Simulation summary

zinc-blende InP, C atom occupying a P lattice site next to a Se atom occupying a P lattice site, Cs geometry, charge q = 0
functional: HSE06 at r²SCAN's lattice
mean bond length d_C–In from the defect C to its 4 nearest In atoms (64-atom host supercell, 1×1×1 k-mesh): 2.223 Å